Computed values

With DFT-r2SCAN, we obtain for electron self-trapping in alpha-germanium nitride (remark: no self-trapped carrier was found) a trapping energy of 0.00 eV.
With DFT-r2SCAN, we obtain for electron self-trapping in monoclinic SrGa2Ge2O8 (P21/c, monoclinic) (remark: no self-trapped carrier was found) a trapping energy of 0.00 eV.
With DFT-r2SCAN, we obtain for a self-trapped electron in ScAl7N8 (Cm) (remark: no self-trapped carrier was found) a trapping energy of 0.00 eV.
Calculations on a self-trapped hole polaron in monoclinic InGa3N4 (Cm, monoclinic) with DFT-r2SCAN (remark: no self-trapped carrier was found) yield a trapping energy of 0.00 eV.
Calculations on electron self-trapping in orthorhombic Cu2SiS3 (Cmc21, orthorhombic) with DFT-r2SCAN yield a trapping energy of 0.08 eV, an energy level below the conduction band minimum of 0.58 eV, a lattice distortion energy of 0.50 eV and a hopping activation energy Ea of 0.08 eV.
Calculations on a self-trapped hole polaron in monoclinic C6H11N3 (C2/c, monoclinic) with r²SCAN+rVV10 yield a trapping energy of 0.62 eV, an energy level above the valence band maximum of 1.65 eV and a lattice distortion energy of 1.03 eV.
With DFT-r2SCAN, we obtain for electron self-trapping in ε-silver vanadium oxide (C2/m, monoclinic) (remark: no self-trapped carrier was found) a trapping energy of 0.00 eV.
With DFT-r2SCAN, we obtain for a self-trapped hole in Sr6Pd5O15 (C2) a trapping energy of 0.47 eV, an energy level above the valence band maximum of 1.06 eV and a lattice distortion energy of 0.59 eV.
With DFT-r2SCAN, we obtain for a self-trapped electron in cristobalite-type BAsO4 (I-4) a trapping energy of 1.21 eV, an energy level below the conduction band minimum of 3.31 eV, a lattice distortion energy of 2.10 eV and a hopping activation energy Ea of 0.82 eV.
With DFT-r2SCAN, we obtain for electron self-trapping in tetragonal Sr3GeO5 (P4/ncc, tetragonal) a trapping energy of 0.43 eV, an energy level below the conduction band minimum of 2.65 eV, a lattice distortion energy of 2.22 eV and a hopping activation energy Ea of 0.43 eV.
Calculations on a self-trapped hole polaron in monoclinic MgZn2(AsO4)2 (P21/c, monoclinic) with DFT-r2SCAN yield a trapping energy of 0.83 eV, an energy level above the valence band maximum of 2.43 eV and a lattice distortion energy of 1.60 eV.
With DFT-r2SCAN, we obtain for a self-trapped hole polaron in rhombohedral silver bismuth selenide (R-3m, rhombohedral) (remark: no self-trapped carrier was found) a trapping energy of 0.00 eV.
Calculations on electron self-trapping in rhombohedral Ba6SrZr(BO3)6 (R-3, rhombohedral) with DFT-r2SCAN yield a trapping energy of 1.08 eV, an energy level below the conduction band minimum of 2.34 eV and a lattice distortion energy of 1.26 eV.
With r²SCAN+rVV10, we obtain for a self-trapped hole polaron in rhombohedral BiScTe3 (R3m, rhombohedral) (remark: no self-trapped carrier was found) a trapping energy of 0.00 eV.
Calculations on electron self-trapping in delta-germanium disulfide with r²SCAN+rVV10 yield a trapping energy of 0.08 eV, an energy level below the conduction band minimum of 1.00 eV and a lattice distortion energy of 0.92 eV.
Calculations on a self-trapped electron in Mg3HgO4 (Cmmm) with DFT-r2SCAN (remark: no self-trapped carrier was found) yield a trapping energy of 0.00 eV.
Calculations on a self-trapped hole polaron in tetragonal Cu2InAlSe4 (I-42m, tetragonal) with DFT-r2SCAN (remark: no self-trapped carrier was found) yield a trapping energy of 0.00 eV.
Calculations on a self-trapped hole in Ga2S3 (Imm2) with DFT-r2SCAN yield a trapping energy of 0.12 eV, an energy level above the valence band maximum of 0.73 eV and a lattice distortion energy of 0.61 eV.
With DFT-r2SCAN, we obtain for electron self-trapping in tetragonal Na2UF8 (I4/mmm, tetragonal) a trapping energy of 1.03 eV, an energy level below the conduction band minimum of 2.07 eV and a lattice distortion energy of 1.04 eV.
With DFT-r2SCAN, we obtain for electron self-trapping in orthorhombic Mg2SnGeN4 (Pmn21, orthorhombic) (remark: no self-trapped carrier was found) a trapping energy of 0.00 eV.
With DFT-r2SCAN, we obtain for a self-trapped electron in PbZrO3 (Pbam) a trapping energy of 0.04 eV, an energy level below the conduction band minimum of 1.38 eV and a lattice distortion energy of 1.34 eV.
Calculations on a self-trapped hole polaron in rock-salt lead selenide with r²SCAN+rVV10 (remark: no self-trapped carrier was found) yield a trapping energy of 0.00 eV.
With r²SCAN+rVV10, we obtain for a self-trapped hole polaron in orthorhombic HTeO3 (Pna21, orthorhombic) a trapping energy of 0.42 eV, an energy level above the valence band maximum of 1.26 eV, a lattice distortion energy of 0.84 eV and a hopping activation energy Ea of 0.09 eV.
Calculations on electron self-trapping in orthorhombic HgCdTe2 (Pmn21, orthorhombic) with r²SCAN+rVV10 (remark: no self-trapped carrier was found) yield a trapping energy of 0.00 eV.
Calculations on electron self-trapping in triclinic CeHf3O8 (P-1, triclinic) with DFT-r2SCAN yield a trapping energy of 0.67 eV, an energy level below the conduction band minimum of 1.31 eV, a lattice distortion energy of 0.64 eV and a hopping activation energy Ea of 0.21 eV.
With r²SCAN+rVV10, we obtain for a self-trapped electron in Rb2Sb2Se3S (P1) a trapping energy of 0.11 eV, an energy level below the conduction band minimum of 0.82 eV and a lattice distortion energy of 0.71 eV.
With DFT-r2SCAN, we obtain for a self-trapped hole polaron in rhombohedral Ca2LaNbO6 (R3, rhombohedral) a trapping energy of 0.74 eV, an energy level above the valence band maximum of 2.01 eV and a lattice distortion energy of 1.27 eV.
Calculations on a self-trapped hole polaron in tetragonal La4Si2O7S3 (I41/amd, tetragonal) with DFT-r2SCAN yield a trapping energy of 0.75 eV, an energy level above the valence band maximum of 1.55 eV and a lattice distortion energy of 0.80 eV.
With DFT-r2SCAN, we obtain for a self-trapped hole polaron in orthorhombic Mg5(BO3)3F (Pnma, orthorhombic) a trapping energy of 0.96 eV, an energy level above the valence band maximum of 2.46 eV, a lattice distortion energy of 1.50 eV and a hopping activation energy Ea of 0.56 eV.
With DFT-r2SCAN, we obtain for a self-trapped electron in BaGa2Si2O8 (C2/c) a trapping energy of 0.42 eV, an energy level below the conduction band minimum of 2.68 eV and a lattice distortion energy of 2.26 eV.
Calculations on a self-trapped hole polaron in cubic ZnRh2Se4 (Fd-3m, cubic) with DFT-r2SCAN (remark: no self-trapped carrier was found) yield a trapping energy of 0.00 eV.
Calculations on electron self-trapping in monoclinic Ga4SiO8 (C2/m, monoclinic) with DFT-r2SCAN (remark: no self-trapped carrier was found) yield a trapping energy of 0.00 eV.